Calculated properties

Within PBEsol, wurtzite AlAs (ε_biax = -3% in the (10-10) plane, all other strains zero) is found to have a lowest optical phonon at the zone centre (negative if imaginary) of 54.93 cm⁻¹.
Within PBEsol, BaCaSn2O6 (Amm2, No. 38) is found to have a lowest optical phonon at the zone centre (negative if imaginary) of -89.51 cm⁻¹, a mean electronic relative permittivity of 4.553 and a long-wavelength refractive index (mean over directions) of 2.134.
Within LDA, Rb4SnS4 (P-43m, No. 215) is found to have a lowest optical phonon at the zone centre (negative if imaginary) of 36.56 cm⁻¹.
wurtzite BP (P63mc) (+1% biaxial strain in the (0001) plane, other dimensions held) was studied in PBE, where its lowest optical phonon at the zone centre (negative if imaginary) equals 214.5 cm⁻¹.
Within PBE, InHF2 (P4/mmm, No. 123) (biaxially strained by -1.5% in the (001) plane) is found to have a lowest optical phonon at the zone centre (negative if imaginary) of -55.91 cm⁻¹ and a mean electronic relative permittivity of 2.753.
Within SevenNet-l3i5 (machine-learned potential), PtPd2NiSi4 (Pm, No. 6) is found to have a lowest optical phonon at the zone centre (negative if imaginary) of 48.76 cm⁻¹.
InGaAlAs3 (P3m1) was studied in SevenNet-l3i5 (machine-learned potential), where its lowest optical phonon at the zone centre (negative if imaginary) equals 49.98 cm⁻¹.
Within Stillinger-Weber (force field), Cd3HgS3Se (P3m1, No. 156) is found to have a lowest optical phonon at the zone centre (negative if imaginary) of 46.90 cm⁻¹.
Within PET-MAD-S 1.6 (machine-learned potential), GaAlNP (Pmm2, No. 25) is found to have a lowest optical phonon at the zone centre (negative if imaginary) of 162.2 cm⁻¹.
Be2C (Fm-3m, No. 225) was studied in MACE-MPA-0 (machine-learned potential), where its lowest optical phonon at the zone centre (negative if imaginary) equals 567.9 cm⁻¹.
Within PBEsol, matlockite PbFCl (under 4 GPa) is found to have a lowest optical phonon at the zone centre (negative if imaginary) of 54.97 cm⁻¹, a mean electronic relative permittivity of 4.967, a long-wavelength refractive index (mean over directions) of 2.229 and a birefringence (extraordinary less ordinary index) of -0.136. In the lab, PbFCl (matlockite, P4/nmm) at ambient pressure shows a refractive index of 2.1 (at 589 nm).
YAlO3 (R-3c, No. 167) (biaxially strained by +1.5% in the (0001) plane) was studied in PET-MAD-S 1.6 (machine-learned potential), where its lowest optical phonon at the zone centre (negative if imaginary) equals -34.96 cm⁻¹.
rock-salt PbSe (Fm-3m, No. 225) (biaxially strained by -1% in the (001) plane) was studied in PBE+rVV10L, where its lowest optical phonon at the zone centre (negative if imaginary) equals 43.94 cm⁻¹.
hcp Ni (P63/mmc, No. 194) was studied in revPBE, where its lowest optical phonon at the zone centre (negative if imaginary) equals 138.7 cm⁻¹.
RhPt (R-3m) (+0.8% biaxial strain in the (0001) plane) was studied in PET-MAD-S 1.6 (machine-learned potential), where its lowest optical phonon at the zone centre (negative if imaginary) equals 131.1 cm⁻¹.
Within SevenNet-l3i5+D3(BJ) (machine-learned potential), PbSiS4 (P-4m2, No. 115) is found to have a lowest optical phonon at the zone centre (negative if imaginary) of -62.56 cm⁻¹.
Within LDA, wurtzite InAs (P63mc) (+3% biaxial strain in the (0001) plane, other dimensions held) is found to have a lowest optical phonon at the zone centre (negative if imaginary) of 41.78 cm⁻¹.
tetragonal YTaO4 (I41/a, No. 88) was studied in PBEsol, where its lowest optical phonon at the zone centre (negative if imaginary) equals 71.41 cm⁻¹, its mean electronic relative permittivity equals 4.689, its long-wavelength refractive index (mean over directions) equals 2.165 and its birefringence (extraordinary less ordinary index) equals -0.049.
Within PBE, ZrVSi2 (R-3m, No. 166) is found to have a lowest optical phonon at the zone centre (negative if imaginary) of 203.2 cm⁻¹.
WSiAs (P4/nmm, No. 129) was studied in BLYP, where its lowest optical phonon at the zone centre (negative if imaginary) equals 101.3 cm⁻¹.
Within PET-OMat-S (machine-learned potential), Sn5Si7 (Cm, No. 8) is found to have a lowest optical phonon at the zone centre (negative if imaginary) of 27.63 cm⁻¹.
Within MACE-MPA-0+D3(BJ) (machine-learned potential), Sr2ZrPbO6 (P4/mmm, No. 123) is found to have a lowest optical phonon at the zone centre (negative if imaginary) of -183.3 cm⁻¹.
SnMoS2Se2 (P-6m2, No. 187) (biaxially strained by +2% in the (0001) plane) was studied in LDA, where its lowest optical phonon at the zone centre (negative if imaginary) equals 33.64 cm⁻¹.
Cd5Hg3Te8 (Cm, No. 8) was studied in Stillinger-Weber (force field), where its lowest optical phonon at the zone centre (negative if imaginary) equals 30.94 cm⁻¹.
NaGa4 (I4/mmm, No. 139) (+1% [001] uniaxial strain, lateral dimensions fixed) was studied in AM05, where its lowest optical phonon at the zone centre (negative if imaginary) equals 49.06 cm⁻¹.
Within PBE, Al3As2Sb (Imm2, No. 44) is found to have a lowest optical phonon at the zone centre (negative if imaginary) of 74.75 cm⁻¹.
Ga2PBr (R3m, No. 160) was studied in PET-OMAD-S+D3(BJ) (machine-learned potential), where its lowest optical phonon at the zone centre (negative if imaginary) equals 41.61 cm⁻¹.
Within PBE, orthorhombic BaTiO3 (biaxially strained by +1.5% in the (001) plane) is found to have a lowest optical phonon at the zone centre (negative if imaginary) of -171.0 cm⁻¹, a mean electronic relative permittivity of 5.513 and a long-wavelength refractive index (mean over directions) of 2.348. In the lab, unstrained BaTiO3 (P4mm) shows an electronic permittivity of 5.4. In the lab, unstrained BaTiO3 (orthorhombic, Amm2) shows a refractive index of 2.395 (at 589 nm, least principal value).
Within PET-OMat-S (machine-learned potential), ZrPtSi2 (Pmn21, No. 31) is found to have a lowest optical phonon at the zone centre (negative if imaginary) of 83.84 cm⁻¹.
Within PET-MAD-S 1.6 (machine-learned potential), ZrTi3Si4 (Pm) is found to have a lowest optical phonon at the zone centre (negative if imaginary) of 157.2 cm⁻¹.
PbSrF2I2 (R-3m, No. 166) was studied in PET-MAD-S 1.6+D3(BJ) (machine-learned potential), where its lowest optical phonon at the zone centre (negative if imaginary) equals 11.94 cm⁻¹.
Within PBE, alpha-Al2S3 (P61, No. 169) (biaxially strained by -1% in the (0001) plane) is found to have a lowest optical phonon at the zone centre (negative if imaginary) of 55.81 cm⁻¹ and a mean electronic relative permittivity of 4.963.